Computed values

ordered ZnSe0.2S0.8 in I-4m2; HSE06; theoretical band gap: 3.09 eV
SnAu2SrS4 in C222_1, (010) surface plane; r2SCAN; surface energy γ: 0.34 J m-2